Simulation summary

Crystal  Symmetry  System  Method  DOS within ~0.2 eV of E_F [states/eV per atom]
Pt3LaB  P6/mmm, no. 191  ε_biax = +1.6% in the (0001) plane  LDA+SOC  0.504